## Al3InP4 in P-43m, substitutional sodium on the aluminum site, an ordered alloy
DFT-HSE06 results
remark: a charge may not be stable
maximum stable charge state: 4 e

## cubic La2O3, interstitial gold atom
r2SCAN with HSE06 band edges results
remark: a lower state may be missing; the carriers may be the host's own; a further charge may be stable
maximum stable charge state: 3 e

## ZnMgSe2 in P-4m2, interstitial arsenic atom, an ordered alloy
r2SCAN+rVV10 with HSE06 band edges results
remark: a lower state may be missing; the guest may have taken a host atom's site
maximum stable charge state: 3 e

## AlIn3As4 in P-43m, substitutional platinum on the aluminum site, an ordered alloy
DFT-HSE06 results
remark: a charge may not be stable
maximum stable charge state: 2 e

## monoclinic ZrO2, substitutional phosphorus on the oxygen site, on the 4e site with 3 Zr + 1 O neighbours at a mean 2.21 Å
r2SCAN with HSE06 band edges results
remark: this method missed its lab check
maximum stable charge state: 7 e

## AlGa7As8 in F-43m, substitutional magnesium on the aluminum site, an ordered alloy
DD-RSH-CAM results
remark: this method missed its lab check
maximum stable charge state: 0.00 e
lower end of the stable charge-state range: -1 e

## InAl3As4 in P-43m, Ge on Al's site, an ordered alloy
DD-RSH-CAM results
remark: this method missed its lab check
maximum stable charge state: 1 e
lower end of the stable charge-state range: -1 e

## YAG (Y3Al5O12) in Ia-3d, Sr on Al's site, on the 16a site with 6 O neighbours at a mean 1.92 Å
DFT-HSE06 results
remark: not checked against measurements
maximum stable charge state: 1 e
lower end of the stable charge-state range: -1 e

## tetragonal TiPbO3 in P4mm, substitutional erbium on the lead site
DD-RSH-CAM results
remark: a further charge may be stable; this method missed its lab check
maximum stable charge state: 1 e
lower end of the stable charge-state range: 0.00 e

## GaAlSb2 in P-4m2, Pd on Ga's site, an ordered alloy
DD-RSH-CAM results
remark: a lower state may be missing; a further charge may be stable
maximum stable charge state: 0.00 e

## c-BP, interstitial gold atom
DD-RSH-CAM results
remark: a lower state may be missing; this method missed its lab check
maximum stable charge state: 1 e
lower end of the stable charge-state range: -1 e

## luzonite-type AlGa3As4, substitutional carbon on the aluminum site, an ordered alloy
DFT-HSE06 results
remark: this method missed its lab check
maximum stable charge state: 1 e
lower end of the stable charge-state range: -1 e

## B1 PbSe, substitutional phosphorus on the selenium site
r2SCAN+rVV10 with HSE06 band edges results
remark: this method missed its lab check
maximum stable charge state: 0.00 e
lower end of the stable charge-state range: -1 e

## Al2SbAs in P-4m2, substitutional tellurium on the arsenic site, an ordered alloy
DFT-HSE06 results
remark: a further charge may be stable; this method missed its lab check
maximum stable charge state: 1 e
lower end of the stable charge-state range: 0.00 e

## alpha-TeO2, substitutional barium on the tellurium site
DFT-HSE06 results
remark: a further charge may be stable
maximum stable charge state: 0.00 e
lower end of the stable charge-state range: -2 e

## HfSiO4 in I41/amd, Er on Hf's site
DFT-HSE06 results
remark: a lower state may be missing; a further charge may be stable; not checked against measurements
maximum stable charge state: 1 e
lower end of the stable charge-state range: -1 e

## rhombohedral Bi2Te3 in R-3m, B on Te's site, on the 6c site with 3 Bi + 2 Te neighbours at a mean 3.36 Å
DFT-HSE06 results
remark: a further charge may be stable; this method missed its lab check
maximum stable charge state: 5 e

## InAlP2 in P-4m2, Rh on In's site
r2SCAN with HSE06 band edges results
remark: a charge may not be stable
maximum stable charge state: 2 e

## CdMg3Te4 in P-43m, substitutional sodium on the magnesium site, an ordered alloy
DFT-HSE06 results
remark: a lower state may be missing; a further charge may be stable; not checked against measurements
maximum stable charge state: 1 e
lower end of the stable charge-state range: -1 e

## BiSbTe3 in P2/m, substitutional iron on the bismuth site, an ordered alloy
DFT-HSE06 results
remark: a further charge may be stable; this method missed its lab check
maximum stable charge state: 0.00 e
lower end of the stable charge-state range: -1 e

## ZrHfO4 in P-1, substitutional rhenium on the hafnium site, an ordered alloy
r2SCAN with HSE06 band edges results
remark: a further charge may be stable
maximum stable charge state: 3 e
lower end of the stable charge-state range: -3 e

## TiZrPb2O6 in R3m, substitutional gallium on the titanium site
DD-RSH-CAM results
remark: a lower state may be missing; a further charge may be stable; this method missed its lab check
maximum stable charge state: 3 e

## ordered inverse spinel SnZn2O4 in P4122, substitutional magnesium on the tin site
r2SCAN with HSE06 band edges results
remark: a further charge may be stable
maximum stable charge state: 0.00 e
lower end of the stable charge-state range: -2 e

## Al3GaP4 in P-43m, substitutional tellurium on the phosphorus site, an ordered alloy
r2SCAN with HSE06 band edges results
remark: a further charge may be stable; this method missed its lab check
maximum stable charge state: 1 e
lower end of the stable charge-state range: 0.00 e